| Compound | Symmetry | Case | Method | Remark | Result |
|---|---|---|---|---|---|
| 4H-SiC | - | defect pair of chlorine replacing carbon and vanadium replacing silicon, in the hh configuration (C on h, Si on h), M = 2 μB (q = 0) and 3 μB (q = -1), metastable structure at q = 0 | HISS | the spin is unsure; depends on the cell's size; such values missed their lab check | relaxation energy (charge 0, from the geometry of charge -1) 0.59 eV; Huang Rhys factor (charge 0, from the geometry of charge -1) 9.1; effective phonon energy (charge 0, along the 0/-1 configuration coordinate) 60 meV; relaxation energy (charge -1, from the geometry of charge 0) 0.42 eV; Huang Rhys factor (charge -1, from the geometry of charge 0) 6.2; effective phonon energy (charge -1, along the 0/-1 configuration coordinate) 60 meV |
| ferroelectric orthorhombic HfO2 | - | C_O center, 3-fold Hf-coordinated O site, mean distance 2.10 Å, total magnetic moment 1 μB for q = +1 and 0 μB for q = 0, metastable configuration for q = +1 | HISS | such values missed their lab check | relaxation energy (charge +1, from the geometry of charge 0) 1.24 eV; Huang Rhys factor (charge +1, from the geometry of charge 0) 35; effective phonon energy (charge +1, along the +1/0 configuration coordinate) 30 meV; relaxation energy (charge 0, from the geometry of charge +1) 1.18 eV; Huang Rhys factor (charge 0, from the geometry of charge +1) 34; effective phonon energy (charge 0, along the +1/0 configuration coordinate) 29 meV |
| β-Si3N4 | P63/m | Si on N's site next to interstitial H, on the N site with 3 Si neighbours at a mean 1.74 Å, net spin 0 μB at charge 0 and 1 μB at charge -1 | DD-r²SCAN | one charge is never the lowest (negative U); such values missed their lab check | relaxation energy (charge 0, from the geometry of charge -1) 1.83 eV; relaxation energy (charge -1, from the geometry of charge 0) 1.12 eV |
| 2H-WS2 | P63/mmc | interstitial H, net spin 0 μB at charge +1 and 1 μB at charge 0, in a metastable form at charge +1 | DD-r²SCAN | such values missed their lab check | relaxation energy (charge +1, from the geometry of charge 0) 0.64 eV |
| stibnite Sb2S3 | Pnma | Ag on Sb's site, on the 4c site with 6 S neighbours at a mean 2.84 Å | r²SCAN+rVV10 with HSE06 band edges | a charge may not be stable; unreliable, as a larger cell changes the relaxation energy greatly | relaxation energy (electron capture at charge -1) 0.34 eV; mean phonon energy (electron capture at charge -1) 23 meV |
| GaN | - | Li_Ga-Zn_Ga pair, spin state with total moment 1 μB for defect charge 0 and 2 μB for defect charge -1, metastable form of the defect at charge -1 | r²SCAN | the spin is unsure; from an extrapolated curve; such values missed their lab check | relaxation energy (charge -1, from the geometry of charge 0) 0.93 eV; Huang Rhys factor (charge -1, from the geometry of charge 0) 31 |
| bixbyite In2O3 | Ia-3 | N_O-V_O pair, spin state with total moment 1 μB for defect charge +2 and 0 μB for defect charge +1, metastable form of the defect at charge +2 | HSE06 | one charge is never the lowest (negative U); such values missed their lab check | relaxation energy (charge +2, from the geometry of charge +1) 0.83 eV; Huang Rhys factor (charge +2, from the geometry of charge +1) 31; effective phonon energy (charge +2, along the +2/+1 configuration coordinate) 22 meV; relaxation energy (charge +1, from the geometry of charge +2) 1.13 eV; Huang Rhys factor (charge +1, from the geometry of charge +2) 32; effective phonon energy (charge +1, along the +2/+1 configuration coordinate) 31 meV |
| Ge | - | N_Ge-Sn_Ge pair, spin-polarized, total moment 1 μB at charge state 0 and 0 μB at charge state -1 | HSE06 | such values missed their lab check | relaxation energy (charge -1, from the geometry of charge 0) 0.15 eV |
| cubic diamond (C) | - | Be_C-O_C pair, spin-polarized, total moment 0 μB at charge state 0 and 1 μB at charge state -1 | r²SCAN | such values missed their lab check | relaxation energy (charge 0, from the geometry of charge -1) 0.61 eV; Huang Rhys factor (charge 0, from the geometry of charge -1) 9.8; effective phonon energy (charge 0, along the 0/-1 configuration coordinate) 62 meV; relaxation energy (charge -1, from the geometry of charge 0) 1.12 eV; Huang Rhys factor (charge -1, from the geometry of charge 0) 14; effective phonon energy (charge -1, along the 0/-1 configuration coordinate) 82 meV |
| wurtzite CdSe | P63mc | W on Cd's site | r²SCAN+rVV10 with HSE06 band edges | unreliable, as a larger cell changes the relaxation energy greatly | relaxation energy (hole capture at charge +1) 0.27 eV |
| monoclinic Ga2O3 | - | P_O center, at the O site with 3 Ga neighbors (average distance 1.91 Å), spin moment 1 μB in the 0 charge state and 0 μB in the -1 charge state | DD-r²SCAN | one charge is never the lowest (negative U); such values missed their lab check | relaxation energy (charge 0, from the geometry of charge -1) 1.18 eV; Huang Rhys factor (charge 0, from the geometry of charge -1) 37; effective phonon energy (charge 0, along the 0/-1 configuration coordinate) 26 meV; relaxation energy (charge -1, from the geometry of charge 0) 1.20 eV; Huang Rhys factor (charge -1, from the geometry of charge 0) 36; effective phonon energy (charge -1, along the 0/-1 configuration coordinate) 28 meV |
| cubic BAs | F-43m | Au_i center | HSE06 | a lower state may be missing; a charge may not be stable; unreliable, as a larger cell changes the relaxation energy greatly; this method missed its lab check on levels | relaxation energy (hole capture at charge 0) 0.38 eV; mean phonon energy (hole capture at charge 0) 23 meV |